With r²SCAN+rVV10, we obtain for K3As7 in P63 an E_f of -0.41 eV per atom.
With DFT-PBE, we obtain for Fe2LaSi2 in No. 139 an E_f of -0.61 eV per atom.